r²SCAN on r²SCAN+rVV10 geometries predicts that a free-standing (010) film of 6 cation layers cut from monoclinic (P21/c) ZrO2 (1×2 cell, bare) (remark: not checked against measurements) has a surface energy σ (mean of both faces) of 1.39 J/m², a relative energy ΔE referenced to monoclinic P21/c bulk of 386.7 meV per cation and a magnitude of the vacuum potential step across the slab of 0.00 eV.
LDA on r²SCAN+rVV10 geometries gives a free-standing brookite TiO₂(210) slab with 4 cation layers (hkl relative to a 9.2 Å × 5.4 Å × 5.1 Å cell, unpassivated) (remark: not checked against measurements) a surface energy σ (mean of both faces) of 0.96 J/m² and a magnitude of the vacuum potential step across the slab of 0.00 eV.
HSE06 on r²SCAN+rVV10 geometries predicts that the 8-cation-layer unsupported (100) slab of polar Pmn2_1 HfO₂ (hkl relative to a 3.4 Å × 5.1 Å × 3.8 Å cell, unpassivated) (remark: not checked against measurements) has a surface energy σ (mean of both faces) of 1.81 J/m², a relative energy ΔE referenced to monoclinic P21/c bulk of 684.3 meV per cation, a parent-crystal ΔE vs. bulk monoclinic (P21/c) of 135.6 meV per cation and a magnitude of the vacuum potential step across the slab of 0.00 eV.
LDA on r²SCAN+rVV10 geometries predicts that a free-standing (10-10) film of 12 cation layers cut from α (corundum, R-3c) Al2O3 (indexed on a 4.8 × 4.8 × 13.0 Å cell, with 3 HF taken up on each face per 62 Å² cell) (remark: not checked against measurements) has a surface energy σ (mean of both faces, relative to the crystal and free HF at 0 K) of 0.46 J/m², an excess energy over the bulk corundum-type α phase (space group R3̄c) and isolated HF at 0 K of 73.7 meV per cation and an adsorption energy per HF relative to the bare film (negative if favorable) of -2.738 eV.
RPBE on rescaled PBEsol geometries predicts that the (7 7 -2) surface of W (space group Im-3m) (unreconstructed, vicinal to (110)) (remark: not checked against measurements) has a surface energy σ of 3.32 J/m².
one-shot HSE06 on r²SCAN+rVV10 orbitals and geometries gives a freestanding (001)-oriented monoclinic Hf₀.₅Zr₀.₅O₂ (P21/c) thin film with a thickness of 6 cation layers (Hf and Zr ordered on alternating planes, unpassivated) (remark: not checked against measurements) a surface energy σ (mean of both faces) of 1.54 J/m², a relative energy ΔE referenced to monoclinic P21/c bulk of 427.2 meV per cation and a parent-crystal ΔE vs. bulk monoclinic (P21/c) of 0.1 meV per cation.
optB88-vdW//rev-vdW-DF2 predicts that a (111)-oriented surface of TiSi (titanium monosilicide) (space group Pnma) (outer planes as cut: Si/Ti/Ti/Si at depths of 0.0/0.3/0.5/0.8 Å, axes: 6.5 × 3.6 × 5.0 Å) (remark: not checked against measurements) has a surface energy σ of 2.33 J/m².
LDA on r²SCAN+rVV10 geometries predicts that a free-standing wurtzite (P6_3mc) ZnO(101̄0) slab with 6 cation layers (2 adsorbed NH₃ per face in a 2×1 cell (34 Å²)) (remark: not checked against measurements) has a surface energy σ (mean of both faces, relative to the crystal and free NH3 at 0 K) of -0.15 J/m², a total energy referenced to the bulk P63mc wurtzite crystal and isolated NH₃ molecules (T = 0 K) of -26.8 meV per cation and an adsorption energy per NH₃ relative to the bare film (negative if favorable) of -1.349 eV.
optB88-vdW//rev-vdW-DF2 gives a (011)-oriented surface of TiSi₂ (titanium disilicide) (space group Fddd) (outer planes as cut: Si2/Ti2/Si2/Si2 at depths of 0.0/1.0/1.9/3.0 Å, axes: 4.8 × 8.3 × 8.5 Å) (remark: not checked against measurements; in this method the crystal is unstable against its neighbouring phases) a surface energy σ of 1.94 J/m².
LDA on r²SCAN+rVV10 geometries gives a substrate-free GeO₂ film (tetragonal rutile, P42/mnm) with (101) orientation and 5 layers of cations (clean surface) (remark: not checked against measurements) a surface energy σ (mean of both faces) of 1.95 J/m², an energy above the bulk P42/mnm rutile phase of 562.5 meV per cation and a magnitude of the vacuum potential step across the slab of 0.00 eV.
optB88-vdW//rev-vdW-DF2 gives a (100)-oriented surface of CuAl₂ (copper dialuminide) (space group I4/mcm) (outer planes as cut: Al2/Al2/Cu2/Al2 at depths of 0.0/1.1/2.1/3.0 Å, axes: 6.0 × 6.0 × 4.9 Å) (remark: not checked against measurements) a surface energy σ (at mid-range chemical potentials) of 1.15 J/m².
LDA on r²SCAN+rVV10 geometries gives a substrate-free SnO₂ film (tetragonal rutile, P42/mnm) with (110) orientation and 4 layers of cations (2 adsorbed HCl per face in a 2×1 cell (43 Å²)) (remark: not checked against measurements) a surface energy σ (mean of both faces, relative to the crystal and free HCl at 0 K) of -0.39 J/m², a total energy minus the energies of bulk rutile (P42/mnm) and isolated HCl at 0 K of -129.9 meV per cation and an adsorption energy per HCl relative to the bare film (negative if favorable) of -2.325 eV.
LDA on r²SCAN+rVV10 geometries gives a free-standing (110) film of 12 cation layers cut from rock salt (Fm-3m) AlN (bare) (remark: not checked against measurements) a surface energy σ (mean of both faces) of 3.59 J/m², an excess energy over wurtzite bulk (P63mc) of 617.1 meV per cation, an energy of the crystal that it was cut from relative to the bulk wurtzite (P63mc) phase of 188.1 meV per cation and a magnitude of the vacuum potential step across the slab of 0.00 eV.
rev-vdW-DF2 gives a (010)-oriented surface of ZrSi₂ (zirconium disilicide) (space group Cmcm) (outer planes as cut: Si/Zr/Si2/Zr at depths of 0.0/0.8/2.9/5.0 Å, axes: 3.7 × 14.8 × 3.7 Å) (remark: not checked against measurements) a surface energy σ of 1.89 J/m².
r²SCAN+rVV10 predicts that a free-standing (11-20) film of 5 cation layers cut from hexagonal (P-3m1) La2O3 (hkl relative to a 3.9 Å × 3.9 Å × 6.1 Å cell, unpassivated) (remark: not checked against measurements) has a surface energy σ (mean of both faces) of 1.31 J/m², an energy relative to the bulk hexagonal (P-3m1) phase of 677.8 meV per cation and a magnitude of the vacuum potential step across the slab of 0.00 eV.
r²SCAN+rVV10//rev-vdW-DF2 gives a (112)-oriented surface of ZrAl₃ (zirconium trialuminide) (space group I4/mmm) (outer planes as cut: Al2/Zr/Al/Al2 at depths of 0.0/0.6/0.7/1.3 Å, axes: 4.0 × 4.0 × 17.3 Å) (remark: not checked against measurements) a surface energy σ (at mid-range chemical potentials) of 1.61 J/m².
rev-vdW-DF2 gives a (211)-oriented surface of WSi₂ (tungsten disilicide) (space group I4/mmm) (outer planes as cut: Si/Si/W/Si at depths of 0.0/0.5/0.9/1.4 Å, axes: 3.2 × 3.2 × 7.9 Å) (remark: not checked against measurements) a surface energy σ (at mid-range chemical potentials) of 2.60 J/m², a surface energy σ (Si-poor limit) of 2.72 J/m² and a surface energy σ (Si-rich limit) of 2.48 J/m².
RPBE//rev-vdW-DF2 predicts that a (310)-oriented surface of CuAl (space group C2/m) (outer planes as cut: Al/Al/Al/Cu at depths of 0.0/0.1/0.2/0.5 Å, axes: 12.1 × 4.1 × 6.9 Å) (remark: not checked against measurements) has a surface energy σ (at mid-range chemical potentials) of 1.21 J/m².